Computed values

monoclinic ordered InSb0.125P0.125As0.75 [Cm] by HSE06+D3(BJ) (remark: doubtful: it includes the strain energy of another functional's geometry) → energy of mixing from In4PAs3 and In4SbAs3 in the Cm structure 4.841 meV/atom